Computed values

With OFR2, we obtain for orthorhombic SrCaCo4Ge4 (space group No. 65) (remark: doubtful: it includes the strain energy of another functional's geometry) a formation energy of -0.46 eV/atom. Calculations on orthorhombic V5Al (space group No. 65) with DFT-LDA yield a density of states within about 0.2 eV of the Fermi level of 0.960 states/eV per atom.